Calculated properties

cubic palladium(II) selenide in #216 by SCAN (remark: doubtful: it includes the strain energy of another functional's geometry) -> formation enthalpy -0.1 eV/atom
monoclinic NbV3Se8 (niobium vanadium selenide) in #12 by DFT-LDA (remark: doubtful: it includes the strain energy of another functional's geometry) -> formation enthalpy -0.7 eV/atom
tetragonal intermetallic Zr2Cd in #139 by GGA-PBE -> formation enthalpy -0.1 eV/atom
tetragonal TaSbS8 in #89 by GGA-PBE -> formation enthalpy -0.2 eV/atom
rock-salt niobium monocarbide by r²SCAN -> formation enthalpy -0.7 eV/atom [measured: formation enthalpy -33 kcal/mol (NaCl type, 298 K)]
monoclinic GeSi5C5Sn in #8 by r²SCAN (remark: doubtful: it includes the strain energy of another functional's geometry) -> formation enthalpy 0.2 eV/atom
orthorhombic NbWO5 (niobium tungsten oxide) in #38 by WC -> formation enthalpy -2.4 eV/atom
monoclinic WTi3S3Se5 in #6 by PET-MAD-S 1.6 (machine-learned potential) (remark: doubtful: it includes the strain energy of another functional's geometry) -> formation enthalpy -1.1 eV/atom
tetragonal BaCuNiSb2 (barium copper nickel antimonide) in #119 by GGA-PBE -> formation enthalpy -0.5 eV/atom
rock-salt rubidium chloride by GGA-PBE -> formation enthalpy -2.0 eV/atom [measured: formation enthalpy -2.277 eV/atom (298 K)]
tetragonal K2GeBr6 in #128 by r²SCAN -> formation enthalpy -1.3 eV/atom
hexagonal MoTaTe4 (molybdenum tantalum telluride) in #187 by DFT-LDA -> formation enthalpy -0.3 eV/atom
SnPbS4 in P3m1 by PBE+D3(BJ) -> formation enthalpy -0.3 eV/atom
cubic NiRu3Si8 (nickel ruthenium silicide) in #221 by GGA-PBEsol -> formation enthalpy -0.4 eV/atom
rhombohedral InBPAs in #160 by GGA-PBEsol -> formation enthalpy 0.1 eV/atom
orthorhombic Ga3PAs2 in #44 by GGA-PBE -> formation enthalpy -0.4 eV/atom
orthorhombic Co2RuPtSi8 (cobalt ruthenium platinum silicide) in #25 by AM05 (remark: doubtful: it includes the strain energy of another functional's geometry) -> formation enthalpy -0.5 eV/atom
trigonal BiAlPAs in #156 by GGA-PBEsol -> formation enthalpy -0.1 eV/atom
monoclinic Pb7S2Se5 in #12 by GGA-PBE -> formation enthalpy -0.6 eV/atom
tetragonal PbSnSSe in #123 by SevenNet-l3i5 (machine-learned potential) -> formation enthalpy -0.5 eV/atom
orthorhombic MnWSi2 (manganese tungsten silicide) in #38 by GGA-PBE (remark: doubtful: it includes the strain energy of another functional's geometry) -> formation enthalpy -0.1 eV/atom
rhombohedral PtTe (platinum telluride) in #166 by rev-vdW-DF2 -> formation enthalpy -0.3 eV/atom
α-lanthanum dicarbide by r²SCAN -> formation enthalpy -0.4 eV/atom [measured: formation enthalpy -17 kcal/mol (298 K)]
Sn2ZrSiO6 in Amm2 by GGA-PBE -> formation enthalpy -2.2 eV/atom